Computed values

MgZn7Se8 in F-43m, O interstitial, an ordered alloy | HSE06 | nearest-neighbour O–Se distance, charge state 0: 1.82 Å | nearest-neighbour O–Mg distance, charge state -2: 1.96 Å